Simulation summary

LaPdTl [P-62m]; r²SCAN, intrinsic part, bands filled at 300 K; SHC for spin along the spin-current direction (r2SCAN) 229 ħ/e S/cm; r2SCAN SHC 138 ħ/e S/cm
La3HfBi5 [P63/mcm]; r²SCAN, intrinsic part, bands filled at 300 K; SHC for spin along the spin-current direction (r2SCAN) 192 ħ/e S/cm; r2SCAN SHC 169 ħ/e S/cm
Os2TaAl [Fm-3m]; r²SCAN, intrinsic part, bands filled at 300 K; SHC for spin along the spin-current direction (r2SCAN) 0 ħ/e S/cm; r2SCAN SHC 63 ħ/e S/cm
Ni2Bi3 [R-3c]; r²SCAN, intrinsic part, bands filled at 300 K; SHC for spin along the spin-current direction (r2SCAN) 172 ħ/e S/cm; r2SCAN SHC 518 ħ/e S/cm
BiTeSe3 [P21/m]; r²SCAN, intrinsic part, bands filled at 300 K; SHC for spin along the spin-current direction (r2SCAN) 115 ħ/e S/cm; r2SCAN SHC 3 ħ/e S/cm
La5Pb3P [P6_3/mcm]; r²SCAN, intrinsic part, bands filled at 300 K; SHC for spin along the spin-current direction (r2SCAN) 113 ħ/e S/cm; r2SCAN SHC -164 ħ/e S/cm
Pd2NbAl [P4/mmm]; r²SCAN, intrinsic part, bands filled at 300 K; SHC for spin along the spin-current direction (r2SCAN) 206 ħ/e S/cm; r2SCAN SHC 194 ħ/e S/cm
Pt2Bi3Sb [P2_1]; r²SCAN, intrinsic part, bands filled at 300 K; SHC for spin along the spin-current direction (r2SCAN) 216 ħ/e S/cm; r2SCAN SHC 359 ħ/e S/cm
Ca5Hg3 [I4/mcm]; r²SCAN, intrinsic part, bands filled at 300 K; SHC for spin along the spin-current direction (r2SCAN) 138 ħ/e S/cm; r2SCAN SHC 587 ħ/e S/cm
C15 ScIr2 [Fd-3m]; r²SCAN, intrinsic part, bands filled at 300 K; SHC for spin along the spin-current direction (r2SCAN) 0 ħ/e S/cm; r2SCAN SHC -498 ħ/e S/cm
LuPdIn [P-62m]; r²SCAN, intrinsic part, bands filled at 300 K; SHC for spin along the spin-current direction (r2SCAN) 21 ħ/e S/cm; r2SCAN SHC 317 ħ/e S/cm
Ta3NbSe2 [P4mm]; r²SCAN, intrinsic part, bands filled at 300 K; SHC for spin along the spin-current direction (r2SCAN) 592 ħ/e S/cm; r2SCAN SHC -595 ħ/e S/cm